With HSE06 hybrid DFT, we obtain for Hf3Te4 in C2/m a computed Eg (with SOC) of 0.00 eV. With r2SCAN meta-GGA, we obtain for Ca2Ni5Ga4 in Fmmm an elastic stiffness constant C44 of 42.0 GPa, an elastic stiffness constant C55 of 75.6 GPa and an elastic stiffness constant C66 of 37.4 GPa.